DFT results

Q: What does r2SCAN meta-GGA give for NbN (Fm-3m) (under a constant hydrostatic tension of 2 GPa, in tension along [100], other stresses relaxed, stress and strain counted from the hydrostatic state) (remark: in r2SCAN the structure is unstable, or nearly so, even before it's strained)?
A: The d_min(Nb–N) at peak stress (neighbor pairs of the unstrained lattice) is 2.16 angstrom and the max. Nb-N interatomic distance at max. stress (zero-strain neighbor list) is 2.49 angstrom.